When Ti(CO3)2 in P2_1/c is calculated with r2SCAN+rVV10, the energy of formation is -2.01 eV/atom. When V3AlH3 in Pm-3n is calculated with DFT (r2SCAN), the energy of formation is -0.30 eV/atom. We ran DFT (r2SCAN) on PtBiSb in P213 and found that its energy of formation is -0.39 eV/atom. When Y2IrO6 in P321 is calculated with DFT (r2SCAN), the energy of formation is -2.50 eV/atom.